Computed values

BaSrRu2O6 in Amm2, Cl substituting for O (site 2 of 4), 1 in 18
functional: DFT-LDA
remark: doubtful
net spin magnetisation per cell: 0.005 μB

ordered Ga0.25Al0.75As in Amm2, neutral arsenic vacancy defect (next to 4 Al), 32 atoms per supercell
functional: DFT (PBEsol)
remark: doubtful
net spin magnetisation per cell: 0.444 μB
largest local magnetic moment (spin contribution): 0.040 μB

BaO9Sr2Ti3 in P4/mmm, neutral oxygen self-interstitial, 30 atoms per supercell
functional: DFT (PBEsol)
net spin magnetisation per cell: 1.999 μB

Co6MoTa in P-6m2, nickel substitutional on cobalt (site 2 of 2), 1/18 substitution
functional: DFT (PBEsol)
remark: doubtful
net spin magnetisation per cell: 1.675 μB